alpha-quartz SiO2, Ag_Si, charge 0, spin 1/2, about C2 symmetry, nucleus: O with 2 Si at 1.61 Å, 2.57 Å from the atom with the most spin, mean of 2 alike; HSE06 (remark: HSE06, which gave the structure, may spread the hole too far); principal ¹⁷O hyperfine value (smallest in size) -6.16 MHz; principal ¹⁷O hyperfine value (middle in size) -6.31 MHz; principal ¹⁷O hyperfine value (largest in size) -16.9 MHz; core-polarization part of the isotropic ¹⁷O hyperfine coupling 2.64 MHz